Simulation summary

r²SCAN+rVV10 predicts that monoclinic Li3PaTe4 in P2/c, monoclinic has a nearest neighbours (Pa–Te) of 2.91 Å and a nearest neighbours (Li–Te) of 2.93 Å.

r2SCAN gives TiIrGa2 in Cmcm a nearest neighbours (Ir–Ga) of 2.49 Å and a nearest neighbours (Ti–Ir) of 2.65 Å.

r²SCAN+rVV10 predicts that orthorhombic AlSBr in Pca21, orthorhombic has a nearest neighbours (Al–Br) of 2.24 Å and a nearest neighbours (Al–S) of 2.29 Å.

r2SCAN predicts that hexagonal Hf2AgZn6 in P6/mmm, hexagonal has a nearest neighbours (Zn–Zn) of 2.49 Å, a nearest neighbours (Ag–Zn) of 2.90 Å and a nearest neighbours (Hf–Zn) of 2.92 Å.

r2SCAN gives hexagonal LaPd6As4 in P-6m2, hexagonal a nearest neighbours (Pd–As) of 2.48 Å and a nearest neighbours (La–As) of 3.16 Å.

r2SCAN predicts that LiMgGa4 in P-6m2 has a nearest neighbours (Ga–Ga) of 2.55 Å, a nearest neighbours (Li–Ga) of 2.77 Å and a nearest neighbours (Mg–Ga) of 2.81 Å.

r2SCAN predicts that orthorhombic Zr5Ir6In in Immm, orthorhombic has a nearest neighbours (Ir–In) of 2.82 Å and a nearest neighbours (Zr–Ir) of 2.82 Å.

r2SCAN predicts that tetragonal Y4As3Se in I4/mmm, tetragonal has a nearest neighbours (Y–As) of 2.85 Å and a nearest neighbours (Y–Se) of 2.90 Å.

r2SCAN gives La2ScAlS6 in P21/c a nearest neighbours (Al–S) of 2.39 Å, a nearest neighbours (Sc–S) of 2.54 Å and a nearest neighbours (La–S) of 2.88 Å.

r2SCAN predicts that tetragonal Ta3Mo2Au in P4/mmm, tetragonal has a nearest neighbours (Ta–Mo) of 2.73 Å and a nearest neighbours (Ta–Au) of 2.87 Å.

r²SCAN+rVV10 gives Tl2PdBr2Cl2 in Cmmm a nearest neighbours (Pd–Cl) of 2.31 Å, a nearest neighbours (Pd–Br) of 2.46 Å and a nearest neighbours (Tl–Cl) of 3.24 Å.

r2SCAN gives tetragonal KCu2P in I41/amd, tetragonal a nearest neighbours (Cu–P) of 2.19 Å and a nearest neighbours (K–Cu) of 3.39 Å.

r²SCAN+rVV10 gives orthorhombic ordered BaSe0.75S0.25 in Pmmm, orthorhombic a nearest neighbours (Ba–S) of 3.23 Å and a nearest neighbours (Ba–Se) of 3.27 Å.

r2SCAN predicts that In6Ga3Sn in R32 has a nearest neighbours (In–Ga) of 2.84 Å and a nearest neighbours (In–Sn) of 3.02 Å.

r²SCAN+U predicts that cubic Cs2CaPuI6 in Fm-3m, cubic has a nearest neighbours (Ca–I) of 3.09 Å, a nearest neighbours (Pu–I) of 3.19 Å and a nearest neighbours (Cs–I) of 4.44 Å.

r2SCAN predicts that tetragonal Y9Mg5Ni4 in P4/mmm, tetragonal has a nearest neighbours (Y–Ni) of 2.75 Å, a nearest neighbours (Mg–Mg) of 3.12 Å and a nearest neighbours (Y–Mg) of 3.30 Å.

r²SCAN+U predicts that tetragonal Rb4U3PuO12 in I4/mmm, tetragonal has a nearest neighbours (U–O) of 2.05 Å, a nearest neighbours (Pu–O) of 2.22 Å and a nearest neighbours (Rb–O) of 3.07 Å.

r2SCAN predicts that tetragonal BaMgZnGa2 in I-4m2, tetragonal has a nearest neighbours (Ga–Ga) of 2.62 Å, a nearest neighbours (Mg–Ga) of 2.74 Å, a nearest neighbours (Zn–Ga) of 2.74 Å and a nearest neighbours (Ba–Ga) of 3.50 Å.

r2SCAN gives tetragonal La2ZnN2 in I4/mmm, tetragonal a nearest neighbours (Zn–N) of 1.99 Å and a nearest neighbours (La–N) of 2.43 Å.

r2SCAN gives cubic Pd2NiAl in Fm-3m, cubic a nearest neighbours (Pd–Al) of 2.59 Å and a nearest neighbours (Pd–Ni) of 2.59 Å.

r2SCAN gives monoclinic Y4Rh4Ge3 in C2/c, monoclinic a nearest neighbours (Rh–Ge) of 2.45 Å and a nearest neighbours (Y–Rh) of 2.86 Å.

r²SCAN+rVV10 predicts that trigonal CsSrNpCl6 in P-31c, trigonal has a nearest neighbours (Np–Cl) of 2.75 Å, a nearest neighbours (Sr–Cl) of 2.88 Å and a nearest neighbours (Cs–Cl) of 3.43 Å.

r2SCAN gives tetragonal V14MoAu in P4/mmm, tetragonal a nearest neighbours (V–V) of 2.53 Å, a nearest neighbours (V–Mo) of 2.60 Å and a nearest neighbours (V–Au) of 2.69 Å.

r²SCAN+rVV10 gives triclinic C15H15ClN4O4 in P-1, triclinic a nearest neighbours (C–C) of 1.37 Å and a nearest neighbours (C–Cl) of 1.73 Å.